Sn4CaSrO10 in P1
functional: MACE-MPA-0 (machine-learned potential)
bulk elastic modulus: 117 GPa

BaLiSeF in P4/nmm
functional: PBEsol
bulk elastic modulus: 45 GPa

Co2PtSc in P4/mmm
functional: r²SCAN
bulk elastic modulus: 156 GPa

Ac2SH4 in R-3m
functional: PBEsol
bulk elastic modulus: 71 GPa